compound  functional  remark  single-step enthalpy barrier at 298 K [kJ/mol]
gas-phase reaction GaH2Br → GaH + HBr  ωB97M(2)//PBE0-D3(BJ)  not checked against measurements  222.7